Calculated properties

| compound | symmetry | case | theory | result | measured |
|---|---|---|---|---|---|
| BiN4NbZn2 | Pm | -1.5% isotropic strain within the (010) plane | GGA-PBEsol | lattice constant a 5.250 Å; lattice constant b 3.212 Å; lattice constant c 6.095 Å; density 7.896 g/cm³; mean distance to the nearest neighbour 1.993 Å; shortest distance from N to its first shell of neighbours 1.821 Å | - |
| aluminum phosphate | I-4 | -1% isotropic strain within the (001) plane | GGA-PBEsol | calculated band gap 5.8 eV | unstrained AlPO4 (phase not stated): optical gap 8.1 eV |